Computed values

With PBEsol on r²SCAN+rVV10 geometries, we obtain for a rutile TiO<sub>2</sub>/ZrO<sub>2</sub> (100) superlattice (period of 2 + 2 cation planes, relaxed to zero stress, Pc symmetry, axes referred to ideal rutile) (remark: not checked against measurements) a mean Born effective charge of O along a of -2.89 e, a mean Born effective charge of O along b of -2.92 e and a mean Born effective charge of O along c of -3.12 e.
With HSE06-D3(BJ)//r²SCAN+rVV10, we obtain for the reaction OH* + aniline → NHPh* + H2O on hydroxylated hexagonal La<sub>2</sub>O<sub>3</sub>(0001) (10.0 OH/nm²) (1.20 nm² periodic slab model) (remark: r2SCAN+rVV10 missed its lab check on barriers; the slab has a lower form; the surface has many forms, and lower ones may exist) a transition-state energy (relative to the separated reactants) of -0.94 eV.
With LDA on r²SCAN+rVV10 geometries, we obtain for a free-standing (001) film of 6 cation layers cut from tetragonal (P42/nmc) ZrO2 (indexed on a 3.6 × 3.6 × 5.2 Å cell, with 3 H2O taken up on each face per 26 Å² cell) (remark: not checked against measurements; the film left that phase as it relaxed, and what it became depends on the search; some molecules are loosely bound and turn easily; sensitive to the arrangement of H) a magnitude of the difference between its faces' vacuum levels of 0.21 eV.
With PBEsol (partly with r²SCAN force constants) + T-matrix and Boltzmann transport, we obtain for interstitial Al in cubic BAs [F-43m] (charge +1, no free-carrier scattering) (remark: the same calculation in r2SCAN missed its lab check on dopants that give free carriers; rough, as its electronic state depends on the k-points; the force constants are rough) a lattice thermal conductivity at 300 K (1e17 defects/cm³) of 1220 W/(m K), a lattice thermal conductivity at 300 K (1e18 defects/cm³) of 968 W/(m K), a lattice thermal conductivity at 300 K (1e19 defects/cm³) of 399 W/(m K), a lattice thermal conductivity at 300 K (1e20 defects/cm³) of 127 W/(m K) and a lattice thermal conductivity at 300 K (1e21 defects/cm³) of 54.9 W/(m K).